Relaxed structures from a DFT study of Rh(CH2CHCH2)2(CH2CHCH) adsorbed on Rh(100)

They can include metastable forms and reference structures, such as a clean host or a free molecule. Learned potentials proposed many of the starting structures, and made any amorphous part.

A slab (C9H14Rh126), relaxed in rev-vdW-DF2 with the first 75 atoms held:
149
Lattice="13.4753 0 0 0 13.4753 0 0 0 25" pbc="T T F"
Rh 0 0 6
Rh 2.695 0 6
Rh 5.39 0 6
Rh 8.085 0 6
Rh 10.78 0 6
Rh 0 2.695 6
Rh 2.695 2.695 6
Rh 5.39 2.695 6
Rh 8.085 2.695 6
Rh 10.78 2.695 6
Rh 0 5.39 6
Rh 2.695 5.39 6
Rh 5.39 5.39 6
Rh 8.085 5.39 6
Rh 10.78 5.39 6
Rh 0 8.085 6
Rh 2.695 8.085 6
Rh 5.39 8.085 6
Rh 8.085 8.085 6
Rh 10.78 8.085 6
Rh 0 10.78 6
Rh 2.695 10.78 6
Rh 5.39 10.78 6
Rh 8.085 10.78 6
Rh 10.78 10.78 6
Rh 1.348 1.348 7.906
Rh 4.043 1.348 7.906
Rh 6.738 1.348 7.906
Rh 9.433 1.348 7.906
Rh 12.128 1.348 7.906
Rh 1.348 4.043 7.906
Rh 4.043 4.043 7.906
Rh 6.738 4.043 7.906
Rh 9.433 4.043 7.906
Rh 12.128 4.043 7.906
Rh 1.348 6.738 7.906
Rh 4.043 6.738 7.906
Rh 6.738 6.738 7.906
Rh 9.433 6.738 7.906
Rh 12.128 6.738 7.906
Rh 1.348 9.433 7.906
Rh 4.043 9.433 7.906
Rh 6.738 9.433 7.906
Rh 9.433 9.433 7.906
Rh 12.128 9.433 7.906
Rh 1.348 12.128 7.906
Rh 4.043 12.128 7.906
Rh 6.738 12.128 7.906
Rh 9.433 12.128 7.906
Rh 12.128 12.128 7.906
Rh 0 0 9.811
Rh 2.695 0 9.811
Rh 5.39 0 9.811
Rh 8.085 0 9.811
Rh 10.78 0 9.811
Rh 0 2.695 9.811
Rh 2.695 2.695 9.811
Rh 5.39 2.695 9.811
Rh 8.085 2.695 9.811
Rh 10.78 2.695 9.811
Rh 0 5.39 9.811
Rh 2.695 5.39 9.811
Rh 5.39 5.39 9.811
Rh 8.085 5.39 9.811
Rh 10.78 5.39 9.811
Rh 0 8.085 9.811
Rh 2.695 8.085 9.811
Rh 5.39 8.085 9.811
Rh 8.085 8.085 9.811
Rh 10.78 8.085 9.811
Rh 0 10.78 9.811
Rh 2.695 10.78 9.811
Rh 5.39 10.78 9.811
Rh 8.085 10.78 9.811
Rh 10.78 10.78 9.811
Rh 4.037 1.343 11.723
Rh 6.74 1.345 11.733
Rh 9.434 1.343 11.721
Rh 4.037 4.044 11.735
Rh 6.733 4.038 11.737
Rh 9.425 4.04 11.722
Rh 12.128 4.023 11.741
Rh 1.353 6.733 11.716
Rh 6.741 6.735 11.725
Rh 9.429 6.741 11.721
Rh 12.125 6.736 11.729
Rh 4.056 6.754 11.719
Rh 1.343 9.43 11.738
Rh 4.046 9.435 11.738
Rh 6.739 9.435 11.727
Rh 9.438 9.432 11.728
Rh 12.132 9.422 11.745
Rh 1.35 12.126 11.724
Rh 4.05 12.123 11.736
Rh 6.737 12.128 11.74
Rh 9.429 12.123 11.722
Rh 12.128 12.12 11.723
Rh 1.34 1.368 11.761
Rh 12.14 1.36 11.756
Rh 1.334 4.027 11.754
Rh 10.752 2.698 13.549
Rh 2.725 5.38 13.546
Rh 5.395 5.411 13.548
Rh 10.755 5.395 13.54
Rh 13.471 13.442 13.547
Rh 2.692 13.455 13.537
Rh 10.772 13.461 13.547
Rh 5.392 0.016 13.617
Rh 8.098 -0.001 13.552
Rh 5.366 2.672 13.589
Rh 8.095 2.695 13.553
Rh 8.078 5.386 13.556
Rh 13.421 5.436 13.558
Rh 0.034 8.066 13.63
Rh 2.699 8.066 13.602
Rh 5.406 8.087 13.558
Rh 8.087 8.083 13.557
Rh 10.764 8.085 13.559
Rh 0.002 10.788 13.559
Rh 2.698 10.778 13.554
Rh 5.394 10.771 13.561
Rh 8.089 10.775 13.556
Rh 10.784 10.778 13.556
Rh 2.724 2.682 13.653
Rh 13.434 2.616 13.769
Rh 1.319 4.271 15.454
C 0.239 6 15.518
C 5.23 0.696 15.629
C 4.794 2.092 15.6
C 0.748 7.364 15.617
C 2.168 7.713 15.618
H 12.014 1.527 15.739
C 3.355 2.399 15.658
C 13.026 1.96 15.771
H 2.855 6.909 15.922
H 6.231 0.535 16.049
H 2.737 1.574 16.047
H 5.478 2.838 16.039
H 12.746 5.879 16.033
H 4.488 13.452 16.013
H 0.299 1.22 16.09
H 2.395 8.671 16.107
H 3.166 3.35 16.219
H 0.088 8.063 16.161
H 12.201 3.866 16.378
C 13.096 3.24 16.466
C 0.613 3.635 17.387
H 1.339 2.901 17.752
H 0.413 4.473 18.059

A slab (C9H14Rh126), relaxed in rev-vdW-DF2 with the first 75 atoms held:
149
Lattice="13.4753 0 0 0 13.4753 0 0 0 25" pbc="T T F"
Rh 0 0 6
Rh 2.695 0 6
Rh 5.39 0 6
Rh 8.085 0 6
Rh 10.78 0 6
Rh 0 2.695 6
Rh 2.695 2.695 6
Rh 5.39 2.695 6
Rh 8.085 2.695 6
Rh 10.78 2.695 6
Rh 0 5.39 6
Rh 2.695 5.39 6
Rh 5.39 5.39 6
Rh 8.085 5.39 6
Rh 10.78 5.39 6
Rh 0 8.085 6
Rh 2.695 8.085 6
Rh 5.39 8.085 6
Rh 8.085 8.085 6
Rh 10.78 8.085 6
Rh 0 10.78 6
Rh 2.695 10.78 6
Rh 5.39 10.78 6
Rh 8.085 10.78 6
Rh 10.78 10.78 6
Rh 1.348 1.348 7.906
Rh 4.043 1.348 7.906
Rh 6.738 1.348 7.906
Rh 9.433 1.348 7.906
Rh 12.128 1.348 7.906
Rh 1.348 4.043 7.906
Rh 4.043 4.043 7.906
Rh 6.738 4.043 7.906
Rh 9.433 4.043 7.906
Rh 12.128 4.043 7.906
Rh 1.348 6.738 7.906
Rh 4.043 6.738 7.906
Rh 6.738 6.738 7.906
Rh 9.433 6.738 7.906
Rh 12.128 6.738 7.906
Rh 1.348 9.433 7.906
Rh 4.043 9.433 7.906
Rh 6.738 9.433 7.906
Rh 9.433 9.433 7.906
Rh 12.128 9.433 7.906
Rh 1.348 12.128 7.906
Rh 4.043 12.128 7.906
Rh 6.738 12.128 7.906
Rh 9.433 12.128 7.906
Rh 12.128 12.128 7.906
Rh 0 0 9.811
Rh 2.695 0 9.811
Rh 5.39 0 9.811
Rh 8.085 0 9.811
Rh 10.78 0 9.811
Rh 0 2.695 9.811
Rh 2.695 2.695 9.811
Rh 5.39 2.695 9.811
Rh 8.085 2.695 9.811
Rh 10.78 2.695 9.811
Rh 0 5.39 9.811
Rh 2.695 5.39 9.811
Rh 5.39 5.39 9.811
Rh 8.085 5.39 9.811
Rh 10.78 5.39 9.811
Rh 0 8.085 9.811
Rh 2.695 8.085 9.811
Rh 5.39 8.085 9.811
Rh 8.085 8.085 9.811
Rh 10.78 8.085 9.811
Rh 0 10.78 9.811
Rh 2.695 10.78 9.811
Rh 5.39 10.78 9.811
Rh 8.085 10.78 9.811
Rh 10.78 10.78 9.811
Rh 1.351 1.346 11.73
Rh 4.043 1.343 11.721
Rh 12.122 1.341 11.733
Rh 1.348 4.04 11.732
Rh 4.04 4.039 11.722
Rh 6.74 4.025 11.73
Rh 12.112 4.039 11.744
Rh 1.345 6.736 11.726
Rh 4.036 6.741 11.721
Rh 9.441 6.732 11.719
Rh 6.72 6.751 11.715
Rh 12.135 6.752 11.723
Rh 1.347 9.431 11.727
Rh 4.044 9.432 11.727
Rh 6.744 9.426 11.748
Rh 9.427 9.431 11.744
Rh 12.126 9.43 11.738
Rh 1.349 12.123 11.723
Rh 4.042 12.12 11.719
Rh 6.741 12.128 11.732
Rh 9.425 12.136 11.738
Rh 12.127 12.117 11.722
Rh 6.75 1.354 11.754
Rh 9.439 1.371 11.77
Rh 9.437 4.019 11.756
Rh 0.004 5.404 13.542
Rh 5.368 5.397 13.537
Rh 8.042 5.427 13.532
Rh 0.01 13.455 13.54
Rh 2.697 13.473 13.549
Rh 5.364 13.455 13.539
Rh 0.01 2.686 13.575
Rh 2.705 2.693 13.552
Rh 5.366 2.702 13.551
Rh 2.69 5.39 13.553
Rh 10.785 5.377 13.564
Rh 0.011 8.086 13.559
Rh 2.694 8.083 13.556
Rh 5.371 8.087 13.557
Rh 8.111 8.058 13.636
Rh 10.777 8.063 13.608
Rh 0.001 10.774 13.555
Rh 2.696 10.778 13.555
Rh 5.392 10.776 13.556
Rh 8.085 10.785 13.563
Rh 10.784 10.783 13.558
Rh 8.098 13.452 13.588
Rh 10.799 13.455 13.552
Rh 8.043 2.662 13.7
Rh 10.863 2.675 13.727
Rh 9.312 4.191 15.46
C 8.234 6.017 15.482
H 7.697 0.658 15.602
C 7.557 1.77 15.569
C 13.173 2.509 15.631
C 8.797 7.355 15.629
C 10.227 7.667 15.614
H 6.481 1.986 15.715
C 11.719 2.54 15.786
H 0.167 1.548 15.895
H 10.895 6.842 15.906
H 11.276 1.56 16.023
H 7.259 5.924 15.983
H 0.237 3.369 16.055
H 10.484 8.609 16.119
H 8.171 8.061 16.202
H 11.722 4.593 16.432
C 8.441 2.462 16.517
C 11.088 3.692 16.453
H 9.281 1.879 16.907
H 7.072 4.057 17.028
C 8.085 3.667 17.161
H 10.748 3.469 17.477
H 8.579 3.957 18.091

A slab (C9H14Rh126), relaxed in rev-vdW-DF2 with the first 75 atoms held:
149
Lattice="13.4753 0 0 0 13.4753 0 0 0 25" pbc="T T F"
Rh 0 0 6
Rh 2.695 0 6
Rh 5.39 0 6
Rh 8.085 0 6
Rh 10.78 0 6
Rh 0 2.695 6
Rh 2.695 2.695 6
Rh 5.39 2.695 6
Rh 8.085 2.695 6
Rh 10.78 2.695 6
Rh 0 5.39 6
Rh 2.695 5.39 6
Rh 5.39 5.39 6
Rh 8.085 5.39 6
Rh 10.78 5.39 6
Rh 0 8.085 6
Rh 2.695 8.085 6
Rh 5.39 8.085 6
Rh 8.085 8.085 6
Rh 10.78 8.085 6
Rh 0 10.78 6
Rh 2.695 10.78 6
Rh 5.39 10.78 6
Rh 8.085 10.78 6
Rh 10.78 10.78 6
Rh 1.348 1.348 7.906
Rh 4.043 1.348 7.906
Rh 6.738 1.348 7.906
Rh 9.433 1.348 7.906
Rh 12.128 1.348 7.906
Rh 1.348 4.043 7.906
Rh 4.043 4.043 7.906
Rh 6.738 4.043 7.906
Rh 9.433 4.043 7.906
Rh 12.128 4.043 7.906
Rh 1.348 6.738 7.906
Rh 4.043 6.738 7.906
Rh 6.738 6.738 7.906
Rh 9.433 6.738 7.906
Rh 12.128 6.738 7.906
Rh 1.348 9.433 7.906
Rh 4.043 9.433 7.906
Rh 6.738 9.433 7.906
Rh 9.433 9.433 7.906
Rh 12.128 9.433 7.906
Rh 1.348 12.128 7.906
Rh 4.043 12.128 7.906
Rh 6.738 12.128 7.906
Rh 9.433 12.128 7.906
Rh 12.128 12.128 7.906
Rh 0 0 9.811
Rh 2.695 0 9.811
Rh 5.39 0 9.811
Rh 8.085 0 9.811
Rh 10.78 0 9.811
Rh 0 2.695 9.811
Rh 2.695 2.695 9.811
Rh 5.39 2.695 9.811
Rh 8.085 2.695 9.811
Rh 10.78 2.695 9.811
Rh 0 5.39 9.811
Rh 2.695 5.39 9.811
Rh 5.39 5.39 9.811
Rh 8.085 5.39 9.811
Rh 10.78 5.39 9.811
Rh 0 8.085 9.811
Rh 2.695 8.085 9.811
Rh 5.39 8.085 9.811
Rh 8.085 8.085 9.811
Rh 10.78 8.085 9.811
Rh 0 10.78 9.811
Rh 2.695 10.78 9.811
Rh 5.39 10.78 9.811
Rh 8.085 10.78 9.811
Rh 10.78 10.78 9.811
Rh 1.345 1.344 11.721
Rh 4.043 1.341 11.724
Rh 9.433 1.343 11.723
Rh 12.132 1.346 11.721
Rh 6.736 1.352 11.725
Rh 1.343 4.043 11.728
Rh 4.045 4.043 11.736
Rh 9.431 4.038 11.731
Rh 12.117 4.05 11.74
Rh 1.347 6.735 11.725
Rh 4.056 6.724 11.749
Rh 9.417 6.736 11.739
Rh 12.12 6.731 11.731
Rh 1.346 9.435 11.722
Rh 4.04 9.435 11.731
Rh 6.743 9.421 11.721
Rh 12.131 9.434 11.721
Rh 9.447 9.452 11.721
Rh 1.352 12.127 11.727
Rh 4.048 12.118 11.746
Rh 6.733 12.126 11.738
Rh 9.433 12.13 11.735
Rh 12.13 12.129 11.725
Rh 6.738 4.066 11.763
Rh 6.73 6.718 11.755
Rh 2.682 2.675 13.542
Rh 5.391 2.677 13.546
Rh 8.09 2.683 13.548
Rh 10.788 2.67 13.543
Rh 2.676 8.096 13.543
Rh 8.098 8.076 13.543
Rh 10.79 8.114 13.539
Rh 0.002 0.001 13.555
Rh 5.39 0.008 13.558
Rh 8.087 0.008 13.552
Rh 0 2.696 13.554
Rh 2.668 5.397 13.555
Rh 10.808 5.404 13.607
Rh 13.474 5.393 13.553
Rh 5.367 8.098 13.596
Rh 13.473 8.085 13.556
Rh 0.001 10.779 13.555
Rh 2.679 10.782 13.558
Rh 5.421 10.757 13.624
Rh 8.085 10.777 13.593
Rh 10.797 10.788 13.555
Rh 2.698 13.471 13.555
Rh 10.784 13.472 13.553
Rh 5.341 5.351 13.714
Rh 8.123 5.371 13.689
C 9.212 5.207 15.51
H 10.312 5.562 15.452
Rh 6.795 6.925 15.507
C 5.687 8.734 15.532
C 4.497 4.924 15.638
C 6.131 10.12 15.628
C 7.523 10.562 15.619
H 4.274 3.844 15.651
H 9.22 4.141 15.776
H 3.579 5.524 15.799
H 9.296 7.977 16.016
H 4.721 8.601 16.044
H 8.261 9.83 15.966
H 7.677 11.557 16.056
H 5.431 10.792 16.154
C 5.599 5.293 16.512
C 8.515 6.021 16.522
C 8.577 7.428 16.638
H 6.317 4.491 16.708
C 5.654 6.468 17.293
H 8.133 5.456 17.379
H 4.761 7.092 17.367
H 8.321 7.904 17.588
H 6.306 6.501 18.17

A slab (C9H14Rh126), relaxed in rev-vdW-DF2 with the first 75 atoms held:
149
Lattice="13.4753 0 0 0 13.4753 0 0 0 25" pbc="T T F"
Rh 0 0 6
Rh 2.695 0 6
Rh 5.39 0 6
Rh 8.085 0 6
Rh 10.78 0 6
Rh 0 2.695 6
Rh 2.695 2.695 6
Rh 5.39 2.695 6
Rh 8.085 2.695 6
Rh 10.78 2.695 6
Rh 0 5.39 6
Rh 2.695 5.39 6
Rh 5.39 5.39 6
Rh 8.085 5.39 6
Rh 10.78 5.39 6
Rh 0 8.085 6
Rh 2.695 8.085 6
Rh 5.39 8.085 6
Rh 8.085 8.085 6
Rh 10.78 8.085 6
Rh 0 10.78 6
Rh 2.695 10.78 6
Rh 5.39 10.78 6
Rh 8.085 10.78 6
Rh 10.78 10.78 6
Rh 1.348 1.348 7.906
Rh 4.043 1.348 7.906
Rh 6.738 1.348 7.906
Rh 9.433 1.348 7.906
Rh 12.128 1.348 7.906
Rh 1.348 4.043 7.906
Rh 4.043 4.043 7.906
Rh 6.738 4.043 7.906
Rh 9.433 4.043 7.906
Rh 12.128 4.043 7.906
Rh 1.348 6.738 7.906
Rh 4.043 6.738 7.906
Rh 6.738 6.738 7.906
Rh 9.433 6.738 7.906
Rh 12.128 6.738 7.906
Rh 1.348 9.433 7.906
Rh 4.043 9.433 7.906
Rh 6.738 9.433 7.906
Rh 9.433 9.433 7.906
Rh 12.128 9.433 7.906
Rh 1.348 12.128 7.906
Rh 4.043 12.128 7.906
Rh 6.738 12.128 7.906
Rh 9.433 12.128 7.906
Rh 12.128 12.128 7.906
Rh 0 0 9.811
Rh 2.695 0 9.811
Rh 5.39 0 9.811
Rh 8.085 0 9.811
Rh 10.78 0 9.811
Rh 0 2.695 9.811
Rh 2.695 2.695 9.811
Rh 5.39 2.695 9.811
Rh 8.085 2.695 9.811
Rh 10.78 2.695 9.811
Rh 0 5.39 9.811
Rh 2.695 5.39 9.811
Rh 5.39 5.39 9.811
Rh 8.085 5.39 9.811
Rh 10.78 5.39 9.811
Rh 0 8.085 9.811
Rh 2.695 8.085 9.811
Rh 5.39 8.085 9.811
Rh 8.085 8.085 9.811
Rh 10.78 8.085 9.811
Rh 0 10.78 9.811
Rh 2.695 10.78 9.811
Rh 5.39 10.78 9.811
Rh 8.085 10.78 9.811
Rh 10.78 10.78 9.811
Rh 6.753 1.344 11.727
Rh 1.36 1.356 11.745
Rh 4.044 1.351 11.733
Rh 12.137 1.353 11.725
Rh 1.345 4.039 11.739
Rh 4.042 4.05 11.714
Rh 6.751 4.035 11.749
Rh 12.113 4.06 11.747
Rh 1.347 6.739 11.732
Rh 6.741 6.727 11.727
Rh 9.441 6.736 11.743
Rh 12.135 6.737 11.733
Rh 4.024 6.754 11.708
Rh 1.348 9.438 11.722
Rh 4.04 9.44 11.72
Rh 6.743 9.436 11.718
Rh 9.441 9.428 11.73
Rh 12.123 9.421 11.734
Rh 1.349 12.133 11.727
Rh 4.043 12.129 11.724
Rh 6.741 12.122 11.732
Rh 9.435 12.126 11.731
Rh 12.134 12.124 11.722
Rh 9.424 1.363 11.752
Rh 9.42 4.041 11.764
Rh 0.015 5.391 13.549
Rh 5.381 5.441 13.537
Rh 0.024 8.092 13.545
Rh 5.378 8.095 13.539
Rh 8.063 8.101 13.533
Rh 5.384 13.453 13.539
Rh 10.806 13.461 13.54
Rh 0.009 0.006 13.555
Rh 2.723 2.73 13.639
Rh 5.36 2.658 13.557
Rh 10.806 2.685 13.55
Rh 13.469 2.696 13.563
Rh 2.718 5.393 13.605
Rh 8.074 5.416 13.645
Rh 2.699 8.098 13.553
Rh 10.799 8.125 13.61
Rh 0.003 10.783 13.555
Rh 2.698 10.783 13.555
Rh 5.392 10.768 13.553
Rh 8.086 10.771 13.554
Rh 10.781 10.782 13.55
Rh 2.694 13.461 13.559
Rh 8.098 13.469 13.596
Rh 8.143 2.61 13.744
Rh 10.782 5.375 13.684
Rh 6.625 3.947 15.403
C 4.852 2.899 15.519
C 10.867 6.563 15.505
C 8.373 0.366 15.644
C 3.497 3.433 15.622
C 3.165 4.858 15.605
H 10.473 7.617 15.578
C 9.9 5.525 15.708
C 8.457 5.761 15.68
C 8.472 1.814 15.844
H 9.503 2.2 15.899
H 3.986 5.538 15.883
H 8.146 6.806 15.857
H 9.306 13.292 15.858
H 4.948 1.919 16.016
H 11.856 6.456 15.956
H 2.226 5.104 16.121
H 7.499 13.369 16.117
H 2.791 2.791 16.176
H 10.245 4.598 16.181
H 7.916 5.112 16.427
C 7.485 2.514 16.671
H 6.703 1.858 17.076
H 7.932 3.132 17.466
